DFT results

With DFT-HSE06, we obtain for the complex formed by antisite O on the N sublattice and an interstitial H atom in Si2N2O (Cmc21) (charge -1, spin 1/2, about C1 symmetry, nucleus: N with 3 Si at 1.69 to 1.82 Å, 1.82 Å from the atom with the most spin) (remark: this charge is never the stable one) an isotropic part of the nitrogen-14 hyperfine tensor of 53.3 MHz, a ¹⁴N anisotropic hyperfine constant b (A∥ = a + 2b) of 4.31 MHz, a ¹⁴N quadrupole coupling constant e²qQ/h of -2.12 MHz, a η_EFG of 0.16, a site spin magnetisation (Voronoi-cell integration) of 0.108 electrons and a s-orbital spin population in the atom's PAW sphere of 0.017 electrons. Calculations on an interstitial Ta atom in β-Si3N4 (P63/m) (charge +1, spin 1, about S6 symmetry, nucleus: N with 3 Si at 1.76 to 1.77 Å and 1 Ta at 2.41 Å, 2.41 Å from the atom with the most spin, mean of 6 alike) with PBEsol on HSE06 geometries yield an isotropic part of the nitrogen-14 hyperfine tensor of -0.35 MHz, a ¹⁴N anisotropic hyperfine constant b (A∥ = a + 2b) of -0.15 MHz, a ¹⁴N quadrupole coupling constant e²qQ/h of -1.13 MHz and a site spin magnetisation (Voronoi-cell integration) of 0.029 electrons. With DD-PBE0 on HSE06 geometries, we obtain for antisite Ga on the N sublattice in wurtzite GaN (P63mc) (charge 0, spin 1, about C3v symmetry, nucleus: N with 4 Ga at 1.91 to 1.96 Å, 3.28 Å from the atom with the most spin, mean of 3 alike) an isotropic part of the nitrogen-14 hyperfine tensor of 1.01 MHz, a ¹⁴N anisotropic hyperfine constant b (A∥ = a + 2b) of 0.37 MHz, a ¹⁴N quadrupole coupling constant e²qQ/h of -0.92 MHz and a site spin magnetisation (Voronoi-cell integration) of 0.014 electrons. Calculations on interstitial N in w-AlN (charge -2, spin 1/2, about Cs symmetry, nucleus: N with 4 Al at 1.82 to 1.97 Å, 2.46 Å from the atom with the most spin) with DFT-HSE06 (remark: this charge is never the stable one) yield an isotropic part of the nitrogen-14 hyperfine tensor of 16.7 MHz, a ¹⁴N anisotropic hyperfine constant b (A∥ = a + 2b) of 2.96 MHz, a ¹⁴N quadrupole coupling constant e²qQ/h of -0.74 MHz, a η_EFG of 0.85, a site spin magnetisation (Voronoi-cell integration) of 0.058 electrons and a s-orbital spin population in the atom's PAW sphere of 0.006 electrons. Calculations on a substitutional N impurity at the O site in rock salt MgO (charge 0, spin 1/2, about D3d symmetry, nucleus: N with 6 Mg at 2.13 to 2.14 Å, part of the defect and with the most spin) with DFT-HSE06 yield an isotropic part of the nitrogen-14 hyperfine tensor of 11.2 MHz, a ¹⁴N anisotropic hyperfine constant b (A∥ = a + 2b) of 35.7 MHz, a ¹⁴N quadrupole coupling constant e²qQ/h of 6.87 MHz, a η_EFG of 0.00, a site spin magnetisation (Voronoi-cell integration) of 0.787 electrons and a s-orbital spin population in the atom's PAW sphere of 0.015 electrons. Calculations on the complex formed by a substitutional N impurity at the O site and an O monovacancy in wurtzite ZnO (charge +2, spin 1/2, about Cs symmetry, nucleus: N with 4 Zn at 1.88 to 2.07 Å, part of the defect and with the most spin) with r2SCAN on HSE06 geometries (remark: in a test radical the isotropic part was over 25% off the all-electron value) yield an isotropic part of the nitrogen-14 hyperfine tensor of 40.1 MHz and a ¹⁴N anisotropic hyperfine constant b (A∥ = a + 2b) of 27.8 MHz. With DD-PBE0 on HSE06 geometries, we obtain for a N monovacancy in cubic BN (charge 0, spin 1/2, about D2d symmetry, nucleus: N with 4 B at 1.53 to 1.56 Å, 1.53 Å from the atom with the most spin, mean of 8 alike) an isotropic part of the nitrogen-14 hyperfine tensor of 6.20 MHz, a ¹⁴N anisotropic hyperfine constant b (A∥ = a + 2b) of 0.93 MHz, a ¹⁴N quadrupole coupling constant e²qQ/h of 0.21 MHz and a site spin magnetisation (Voronoi-cell integration) of 0.016 electrons. Calculations on the complex formed by a substitutional N impurity at the O site and an interstitial Cu atom in low quartz (SiO2) (charge +2, spin 1, about C1 symmetry, nucleus: N with 2 Si at 1.76 to 1.77 Å and 1 Cu at 1.85 Å, part of the defect and with the most spin) with r2SCAN on HSE06 geometries (remark: in a test radical the isotropic part was over 25% off the all-electron value) yield an isotropic part of the nitrogen-14 hyperfine tensor of 33.4 MHz and a ¹⁴N anisotropic hyperfine constant b (A∥ = a + 2b) of 16.8 MHz.